First-principles data

Task: estimate the r2SCAN on r2SCAN+rVV10 geometries result for one HCl molecule in Si4O5N2 (amorphous) (at one cell's bottleneck, in a ring of 6 Si, 1 N and 5 O atoms, centred 1.93 Å from the nearest atom of the undisturbed glass, closest contact H to O 2.25 Å) (remark: not checked against measurements; a learned potential made the glass; for the intact gas, which may also react with the glass).
Answer: permeation energy barrier ΔE_perm (top of the easiest pathway through the glass, with the free gas as zero) 2.67 eV and ETS − E_min for diffusion (TS: highest point of the easiest path through the glass, min: lowest-energy site) 2.87 eV

Task: estimate the r2SCAN+rVV10 result for one CH4 molecule in organosilicate glass (SiCOH) with CH2 as a quarter of its bridges (modelled as Si32C16O48H32) (at one cell's bottleneck, in a ring of 8 Si, 2 C and 6 O atoms, centred 1.49 Å from the nearest atom of the undisturbed glass, closest contact H to H 2.07 Å) (remark: not checked against measurements; the glass is a bond-switching model).
Answer: permeation energy barrier ΔE_perm (top of the easiest pathway through the glass, with the free gas as zero) 0.81 eV, ETS − E_min for diffusion (TS: highest point of the easiest path through the glass, min: lowest-energy site) 1.11 eV and ZPVE contribution to the permeation energy barrier 0.11 eV

Q: What does r2SCAN+rVV10 give for one NH3 molecule in low-density amorphous SiO2 network (remark: not checked against measurements; the glass is a bond-switching model; in some cells the top is approximate, as no saddle converged, or what the saddle joins is unconfirmed, or a lower path may be missing, or one of the path's saddles is unconfirmed, so the barrier may be too low)?
A: The median permeation barrier over 5 cells (highest point on the lowest-barrier path through the glass, relative to the free gas) is -0.17 eV, the permeation barrier including zero-point energy, from the gas phase to the top of the easiest path through the glass (median over 5 cells) is -0.10 eV, the median diffusion activation energy ED (5 cells, maximum along the most favourable pathway through the glass, measured from the most stable site) is 0.65 eV and the diffusion barrier height ΔE‡ + ΔZPE (highest point of the easiest path through the glass minus the lowest site, median of 5 cells) is 0.55 eV.

Q: What does r2SCAN on r2SCAN+rVV10 geometries give for one NH3 molecule in amorphous silicon oxycarbide with 9% C and no H (modelled as Si42C10O64) (remark: not checked against measurements; the glass is a bond-switching model; for the intact gas, which may also react with the glass; in some cells a lower path may be missing)?
A: The median permeation barrier over 5 cells (highest point on the lowest-barrier path through the glass, relative to the free gas) is 0.47 eV and the median diffusion activation energy ED (5 cells, maximum along the most favourable pathway through the glass, measured from the most stable site) is 1.55 eV.

Q: What does r2SCAN+rVV10 give for one triplet O2 molecule in SiO2 (amorphous, Si:OH = 6:1, model formula Si36O75H6) (at one cell's bottleneck, in a ring of 10 Si and 10 O atoms, centred 2.28 Å from the nearest atom of the undisturbed glass, closest contact O to O 2.58 Å) (remark: not checked against measurements; the glass is a bond-switching model; the search can miss sites where the gas takes an electron or reacts)?
A: The permeation energy barrier ΔE_perm (top of the easiest pathway through the glass, with the free gas as zero) is 0.21 eV, the ETS − E_min for diffusion (TS: highest point of the easiest path through the glass, min: lowest-energy site) is 0.51 eV and the ZPVE contribution to the permeation energy barrier is 0.04 eV.

Q: What does r2SCAN on r2SCAN+rVV10 geometries give for one NH3 molecule in phosphosilicate glass (PSG) with P:Si = 1:8 (Si32P4O74 model) (at one cell's bottleneck, in a ring of 7 Si, 2 P and 9 O atoms, centred 2.32 Å from the nearest atom of the undisturbed glass, closest contact H to O 2.05 Å) (remark: not checked against measurements; the glass is a bond-switching model)?
A: The permeation energy barrier ΔE_perm (top of the easiest pathway through the glass, with the free gas as zero) is 0.34 eV and the ETS − E_min for diffusion (TS: highest point of the easiest path through the glass, min: lowest-energy site) is 1.01 eV.

Q: What does rev-vdW-DF2 on r2SCAN+rVV10 geometries give for one HCl molecule in porous organosilicate glass (SiCOH) with two methyl groups to three Si (modelled as Si27C18O45H54) (at one cell's bottleneck, centred 3.03 Å from the nearest atom of the undisturbed glass, closest contact H to H 2.36 Å) (remark: not checked against measurements; the glass is a bond-switching model; the gas only turns or shifts at the saddle; the top is approximate, as no saddle converged)?
A: The permeation energy barrier ΔE_perm (top of the easiest pathway through the glass, with the free gas as zero) is -0.22 eV and the ETS − E_min for diffusion (TS: highest point of the easiest path through the glass, min: lowest-energy site) is 0.21 eV.

Task: estimate the PBE0-D3(BJ) on r2SCAN+rVV10 geometries result for one Ar atom in borophosphosilicate glass with three B and two P to 14 Si (modelled as Si28B6P4O75) (at one cell's bottleneck, in a ring of 5 Si, 1 B, 1 P and 7 O atoms, centred 2.24 Å from the nearest atom of the undisturbed glass, closest contact Ar to B 2.65 Å) (remark: not checked against measurements; the glass is a bond-switching model).
Answer: permeation energy barrier ΔE_perm (top of the easiest pathway through the glass, with the free gas as zero) 1.00 eV and ETS − E_min for diffusion (TS: highest point of the easiest path through the glass, min: lowest-energy site) 1.18 eV

Q: What does PBE0-D3(BJ) on r2SCAN+rVV10 geometries give for one HCl molecule in amorphous organosilicate dielectric (SiCOH) containing one -CH3 group per silicon atom (simulated as Si22C22O33H66) (at one cell's bottleneck, centred 1.94 Å from the nearest atom of the undisturbed glass, closest contact H to O 1.60 Å) (remark: not checked against measurements; the glass is a bond-switching model; a lower path may be missing)?
A: The permeation energy barrier ΔE_perm (top of the easiest pathway through the glass, with the free gas as zero) is 0.35 eV and the ETS − E_min for diffusion (TS: highest point of the easiest path through the glass, min: lowest-energy site) is 0.68 eV.

Task: estimate the rev-vdW-DF2 on r2SCAN+rVV10 geometries result for one H2 molecule in Nb2O5 (amorphous) (at one cell's bottleneck, in a ring of 6 Nb and 6 O atoms, centred 2.03 Å from the nearest atom of the undisturbed glass, closest contact H to O 2.04 Å) (remark: not checked against measurements; a learned potential made the glass).
Answer: permeation energy barrier ΔE_perm (top of the easiest pathway through the glass, with the free gas as zero) 0.87 eV and ETS − E_min for diffusion (TS: highest point of the easiest path through the glass, min: lowest-energy site) 0.89 eV

Q: What does r2SCAN on r2SCAN+rVV10 geometries give for one He atom in amorphous SiOCN (hydrogen content 11 at.%, cell composition Si40O40N18C10H14) (at one cell's bottleneck, in a ring of 7 Si, 2 N and 5 O atoms, centred 1.76 Å from the nearest atom of the undisturbed glass, closest contact He to O 2.18 Å) (remark: not checked against measurements; the glass is a bond-switching model)?
A: The permeation energy barrier ΔE_perm (top of the easiest pathway through the glass, with the free gas as zero) is 0.68 eV and the ETS − E_min for diffusion (TS: highest point of the easiest path through the glass, min: lowest-energy site) is 0.68 eV.

Task: estimate the PBE0-D3(BJ) on r2SCAN+rVV10 geometries result for one Kr atom in Si44N62H26 supercell representing amorphous SiN:H with 20 at% H (at one cell's bottleneck, in a ring of 9 Si and 9 N atoms, centred 1.71 Å from the nearest atom of the undisturbed glass, closest contact Kr to H 2.30 Å) (remark: not checked against measurements; the glass is a bond-switching model).
Answer: permeation energy barrier ΔE_perm (top of the easiest pathway through the glass, with the free gas as zero) 1.95 eV and ETS − E_min for diffusion (TS: highest point of the easiest path through the glass, min: lowest-energy site) 2.36 eV

Task: estimate the rev-vdW-DF2 on r2SCAN+rVV10 geometries result for one Ne atom in fluorosilicate glass (SiOF) with 7% F (modelled as Si36F8O68) (at one cell's bottleneck, in a ring of 8 Si and 8 O atoms, centred 1.78 Å from the nearest atom of the undisturbed glass, closest contact Ne to F 2.37 Å) (remark: not checked against measurements; the glass is a bond-switching model; the top is approximate, as no saddle converged).
Answer: permeation energy barrier ΔE_perm (top of the easiest pathway through the glass, with the free gas as zero) 0.44 eV and ETS − E_min for diffusion (TS: highest point of the easiest path through the glass, min: lowest-energy site) 0.55 eV

Q: What does r2SCAN+rVV10 give for one Ar atom in TiO2 (amorphous) (at one cell's bottleneck, centred 1.16 Å from the nearest atom of the undisturbed glass, closest contact Ar to Ti 2.50 Å) (remark: not checked against measurements; a learned potential made the glass; bonds of the glass change; the gas only turns or shifts at the saddle; the barrier is only a lower bound for its path; a lower path may be missing)?
A: The permeation energy barrier ΔE_perm (top of the easiest pathway through the glass, with the free gas as zero) is 4.33 eV, the ETS − E_min for diffusion (TS: highest point of the easiest path through the glass, min: lowest-energy site) is 3.48 eV and the ZPVE contribution to the permeation energy barrier is 0.03 eV.

Task: estimate the r2SCAN on r2SCAN+rVV10 geometries result for one CH4 molecule in hydrogenated amorphous carbon (a-C:H) with 36% H (modelled as C96H54) (at one cell's bottleneck, centred 1.52 Å from the nearest atom of the undisturbed glass, closest contact H to H 1.38 Å) (remark: not checked against measurements; the glass is a bond-switching model).
Answer: permeation energy barrier ΔE_perm (top of the easiest pathway through the glass, with the free gas as zero) 3.99 eV and ETS − E_min for diffusion (TS: highest point of the easiest path through the glass, min: lowest-energy site) 4.08 eV

Task: estimate the PBE0-D3(BJ) on r2SCAN+rVV10 geometries result for one He atom in sp²-bonded amorphous BN (remark: not checked against measurements; the glass is a bond-switching model).
Answer: median permeation barrier over 5 cells (highest point on the lowest-barrier path through the glass, relative to the free gas) 1.01 eV and median diffusion activation energy ED (5 cells, maximum along the most favourable pathway through the glass, measured from the most stable site) 1.07 eV

Task: estimate the PBE0-D3(BJ) on r2SCAN+rVV10 geometries result for one H2O molecule in organosilicate glass (SiCOH) with one methyl group to three Si (modelled as Si30C10O55H30) (remark: not checked against measurements; the glass is a bond-switching model; in some cells one of the path's saddles is unconfirmed, so the barrier may be too low, or a lower path may be missing).
Answer: median permeation barrier over 5 cells (highest point on the lowest-barrier path through the glass, relative to the free gas) 0.06 eV and median diffusion activation energy ED (5 cells, maximum along the most favourable pathway through the glass, measured from the most stable site) 0.55 eV

Task: estimate the PBE0-D3(BJ) on r2SCAN+rVV10 geometries result for one CO2 molecule in amorphous SiBCN with 8% H (modelled as Si28B24N54C8H10) (at one cell's bottleneck, in a ring of 5 Si, 4 B, 1 C and 8 N atoms, centred 1.32 Å from the nearest atom of the undisturbed glass, closest contact O to H 2.04 Å) (remark: not checked against measurements; the glass is a bond-switching model; for the intact gas, which may also react with the glass).
Answer: permeation energy barrier ΔE_perm (top of the easiest pathway through the glass, with the free gas as zero) 0.78 eV and ETS − E_min for diffusion (TS: highest point of the easiest path through the glass, min: lowest-energy site) 1.28 eV

Task: estimate the r2SCAN+rVV10 result for one H2 molecule in hydrogenated amorphous silicon carbonitride (SiCN:H) with 21% H (modelled as Si46N32C26H28) (at one cell's bottleneck, in a ring of 6 Si, 4 C and 2 N atoms, centred 1.34 Å from the nearest atom of the undisturbed glass, closest contact H to H 1.66 Å) (remark: not checked against measurements; the glass is a bond-switching model; for the intact gas, which may also react with the glass).
Answer: permeation energy barrier ΔE_perm (top of the easiest pathway through the glass, with the free gas as zero) 1.67 eV, ETS − E_min for diffusion (TS: highest point of the easiest path through the glass, min: lowest-energy site) 1.83 eV and ZPVE contribution to the permeation energy barrier 0.18 eV

Q: What does r2SCAN+rVV10 give for one triplet O2 molecule in hydrogenated amorphous silicon carbide (SiC:H) with 42% H (modelled as Si40C44H60) (remark: not checked against measurements; the glass is a bond-switching model; the search can miss sites where the gas takes an electron or reacts; in some cells the gas is partly an ion, which semilocal DFT favours, or another electronic state may be lower)?
A: The median permeation barrier over 5 cells (highest point on the lowest-barrier path through the glass, relative to the free gas) is 1.50 eV, the permeation barrier including zero-point energy, from the gas phase to the top of the easiest path through the glass (median over 5 cells) is 1.55 eV, the median diffusion activation energy ED (5 cells, maximum along the most favourable pathway through the glass, measured from the most stable site) is 1.43 eV and the diffusion barrier height ΔE‡ + ΔZPE (highest point of the easiest path through the glass minus the lowest site, median of 5 cells) is 1.43 eV.

Task: estimate the rev-vdW-DF2 on r2SCAN+rVV10 geometries result for one H2 molecule in TiSi2O6 (amorphous) (at one cell's bottleneck, in a ring of 1 Ti, 7 Si and 8 O atoms, centred 1.78 Å from the nearest atom of the undisturbed glass, closest contact H to O 2.24 Å) (remark: not checked against measurements; a learned potential made the glass).
Answer: permeation energy barrier ΔE_perm (top of the easiest pathway through the glass, with the free gas as zero) 0.47 eV and ETS − E_min for diffusion (TS: highest point of the easiest path through the glass, min: lowest-energy site) 0.61 eV

Q: What does rev-vdW-DF2 on r2SCAN+rVV10 geometries give for one triplet O2 molecule in amorphous hydrogenated silicon carbonitride (a-SiCN:H) containing 39 at.% hydrogen (Si36N22C28H54 model) (remark: not checked against measurements; the glass is a bond-switching model; the search can miss sites where the gas takes an electron or reacts)?
A: The median permeation barrier over 5 cells (highest point on the lowest-barrier path through the glass, relative to the free gas) is 0.30 eV and the median diffusion activation energy ED (5 cells, maximum along the most favourable pathway through the glass, measured from the most stable site) is 0.48 eV.

Q: What does r2SCAN on r2SCAN+rVV10 geometries give for one Ar atom in amorphous AlN (at one cell's bottleneck, in a ring of 5 Al and 5 N atoms, centred 1.44 Å from the nearest atom of the undisturbed glass, closest contact Ar to Al 2.21 Å) (remark: not checked against measurements; a learned potential made the glass; bonds of the glass change; a lower path may be missing)?
A: The permeation energy barrier ΔE_perm (top of the easiest pathway through the glass, with the free gas as zero) is 8.37 eV and the ETS − E_min for diffusion (TS: highest point of the easiest path through the glass, min: lowest-energy site) is 5.18 eV.

Task: estimate the rev-vdW-DF2 on r2SCAN+rVV10 geometries result for one N2 molecule in a-Si:H supercell of composition H12Si108 (hydrogen atomic fraction 10%) (at one cell's bottleneck, in a ring of 11 Si atoms, centred 1.91 Å from the nearest atom of the undisturbed glass, closest contact N to H 2.22 Å) (remark: not checked against measurements; a learned potential made the glass; bonds of the glass change; for the intact gas, which may also react with the glass; the gas is partly an ion, which semilocal DFT favours).
Answer: permeation energy barrier ΔE_perm (top of the easiest pathway through the glass, with the free gas as zero) 3.34 eV and ETS − E_min for diffusion (TS: highest point of the easiest path through the glass, min: lowest-energy site) 3.61 eV